Calculations on orthorhombic MgZn2Se3 (Imm2) (light: 450, lifetime: 1, gap: HSE06, bands: semilocal, shift: -0.1) with AMSET (on r²SCAN's bands) (remark: with an input set by hand) yield an electron mobility in the cell of 296.2 cm²/Vs and a hole drift mobility in the PV cell of 31.1 cm²/Vs.